Calculated properties

A (11-1) slab of C12H8Hg2I4N6 (P-1) (terminated by H (out of CH3) over CH2 (out of CH3), 2 C, CN, CH, NI (out of HgNI), C, N, N, C, HgN (out of HgNI) and I, from the bulk band edges) was studied in r²SCAN+rVV10, where its electron affinity equals 4.73 eV.
Within HSE06, a (10-11) slab of Sr5(AsO4)3F (P63/m) (terminated by half a layer of O over Sr, O, half a layer of O and SrAsO, from the bulk band edges) is found to have an electron affinity of 1.00 eV.
Within HSE06, a (211) slab of ordered Ba0.5Sr0.5Nb2O6 (P4/mmm) (terminated by half a layer of O over 2 Nb, from the bulk band edges) is found to have an electron affinity of 4.68 eV.
Within HSE06, a (110) slab of PBr7 (tetrabromophosphonium tribromide) (Pnma) (terminated by half a layer of Br over half a layer of Br, Br, Br, half a layer of Br, half a layer of Br and P, from the bulk band edges) is found to have an electron affinity of 4.51 eV.
Within r²SCAN, the (100) surface of Ca2TeO5 (C2/c) (ending in Ca over 2 O, from the bulk band edges) is found to have an electron affinity of 1.26 eV.
The (110) surface of MnAlF5 (Cmcm) (ending in 2 F over Al, from the bulk band edges) was studied in r²SCAN+U, where its electron affinity equals 2.10 eV.
Within r²SCAN+U, a (10-10) slab of hexagonal potassium hexafluoromanganate (terminated by half a layer of K over F, from the bulk band edges) is found to have an electron affinity of 3.69 eV.
Within r²SCAN+U, a (100) slab of perovskite SmVO3 (terminated by 2 O over Sm, from the bulk band edges) (remark: 4f levels left out) is found to have an electron affinity of 3.00 eV.
A (100) slab of tetragonal yttrium oxide fluoride (terminated by YOF over YOF, from the bulk band edges) was studied in HSE06, where its electron affinity equals -0.20 eV.
Within HSE06, a (101) slab of CdZn2Se3 (Cc) (terminated by Se over CdZn2Se, from the bulk band edges) is found to have an electron affinity of 4.12 eV.
Within r²SCAN, a (101) slab of CrTaF6 (I4/mmm) (terminated by 2 F over F, from the bulk band edges) is found to have an electron affinity of 4.23 eV.
The (110) surface of rock-salt ScN (Fm-3m) (ending in ScN over ScN, from the bulk band edges) was studied in r²SCAN, where its electron affinity equals 3.19 eV.
A (001) slab of MgTiN2 (I41/amd) (terminated by N over MgTi, from the bulk band edges) was studied in HSE06, where its electron affinity equals 4.07 eV.
Within HSE06, a (010) slab of La2W3O12 (lanthanum(III) tungstate) (C2/c) (terminated by 4 O over 2 O, from the bulk band edges) is found to have an electron affinity of 3.19 eV.
A (20-1) slab of lindbergite (MnC2O4·2H2O) (terminated by 2 H over O, from the bulk band edges) was studied in HSE06, where its electron affinity equals 2.01 eV.
Within r²SCAN, a (111) slab of FeGa3 (iron trigallide) (P42/mnm) (terminated by 2 Ga over Fe, from the bulk band edges) is found to have an electron affinity of 4.09 eV.
The (11-1) surface of YCu2O4 (C2/c) (ending in O over O and 3 Cu, from the bulk band edges) was studied in HSE06, where its electron affinity equals 6.77 eV.
A (110) slab of keutschite (AgCu2AsS4) (terminated by S over 2 Cu, from the bulk band edges) was studied in r²SCAN, where its electron affinity equals 5.44 eV.
A (001) slab of ZnSnSbAs (Cc) (terminated by half a layer of SbAs over ZnSn, from the bulk band edges) was studied in r²SCAN+rVV10, where its electron affinity equals 4.56 eV.
A (001) slab of KSb2Se4 (P-1) (terminated by Sb over Se, from the bulk band edges) was studied in HSE06, where its electron affinity equals 3.32 eV.
Within r²SCAN+rVV10, a (101) slab of HgBeTe2 (I-42d) (terminated by half a layer of Te over Hg, from the bulk band edges) is found to have an electron affinity of 4.02 eV.
A (01-120) slab of CdGa4Sb4Se (R3m) (terminated by CdGa4Sb4 over Se, from the bulk band edges) was studied in r²SCAN+rVV10, where its electron affinity equals 4.27 eV.
A (001) slab of MnFeSi2O6 (C2/c) (terminated by O over O and O, from the bulk band edges) was studied in r²SCAN+U, where its electron affinity equals 2.63 eV.
Within r²SCAN+U+rVV10, a (011) slab of C14H28CoN2O12 (P-1) (terminated by HO2 over H, from the bulk band edges) is found to have an electron affinity of 3.83 eV.
The (111) surface of γ-Ge3N4 (Fd-3m) (ending in half a plane of Ge over Ge and 4 N, from the bulk band edges) was studied in r²SCAN, where its electron affinity equals 3.42 eV.
A (10-1) slab of La3AlCrS7 (P21) (terminated by S over S and La, from the bulk band edges) was studied in r²SCAN, where its electron affinity equals 3.90 eV.
Within r²SCAN, the (101) surface of Sm3OsO7 (Cmcm) (ending in half a plane of O over O and O, from the bulk band edges) (remark: 4f levels left out) is found to have an electron affinity of 4.12 eV.
The (100) surface of AgInO(SO4) (C2/c) (ending in O over O and AgInOS, from the bulk band edges) was studied in HSE06, where its electron affinity equals 3.75 eV.
Within HSE06, a (111) slab of RbAg3Te2 (C2/m) (terminated by Ag over Te, from the bulk band edges) is found to have an electron affinity of 3.49 eV.
Within HSE06, a (110) slab of MgGa2GeN4 (I-42m) (terminated by N over 2 Ga, from the bulk band edges) is found to have an electron affinity of 3.50 eV.
Within r²SCAN, the (10-12) surface of KLaFe(CN)6 (P-31c) (ending in N over N (out of C2N), 2 C (out of C2N) and N, from the bulk band edges) is found to have an electron affinity of 2.11 eV.
Within HSE06, a (001) slab of ordered ZnSnSb0.5As1.5 (C2) (terminated by half a layer of Sb over Zn, from the bulk band edges) is found to have an electron affinity of 4.00 eV.